Computed values

| Compound | Symmetry | Case | expt. | Theory | Remark | Surface energy γ [J/m²] |
|---|---|---|---|---|---|---|
| AlB2-type YB2 | P6/mmm | (11-20) surface, 11.5 Å film | - | r²SCAN | - | 2.09 |
| monoclinic AgIn(100) surface | C2/m | 11.9 Å film | - | GGA-PBEsol | doubtful: the cells may differ in a second way, such as a distortion that only some of them made, so their differences needn't come from the stated change | 0.64 |
| monoclinic Ge2NiRu(001) surface | P2_1 | 14.2 Å film | - | GGA-PBEsol | - | 2.18 |
| orthorhombic RhRu2(001) surface | Cmcm | 8.5 Å film | - | PET-OMat-S (machine-learned potential) | - | 2.49 |
| D023-Ga3Zr(100) surface | I4/mmm | 6.0 Å film | - | PET-MAD-S 1.6 (machine-learned potential) | - | 1.36 |
| In2GaAlO6 | R-3 | (11-20) surface, 5.3 Å film | - | GGA-PBEsol | - | 0.93 |
| Al6SbAs5 | P31m | (10-10) surface, 18.3 Å film | - | GGA-PBEsol | - | 0.71 |
| orthorhombic Nb3Zr(010) surface | Cmmm | 12.0 Å film | - | PET-OMAD-S (machine-learned potential) | - | 1.77 |
| CuSc | Cmcm | (010) surface, 4.9 Å film | - | GGA-PBE | doubtful: it includes the strain energy of another functional's geometry | 1.18 |
| SnSi2CGe2 | Cm | (010) surface, 3.7 Å film | - | LDA | doubtful: it includes the strain energy of another functional's geometry | 0.86 |
| monoclinic AlN3Sc2(001) surface | C2/m | 17.7 Å film | - | MACE-MPA-0 (machine-learned potential) | - | 1.96 |
| ferrite (Fe) | - | (110) slab, 16.0 Å film | Fe (δ, Im-3m): mean surface energy = 2.08 J/m² (solid at melting point) | GGA-PBEsol | doubtful: it includes the strain energy of another functional's geometry | 2.88 |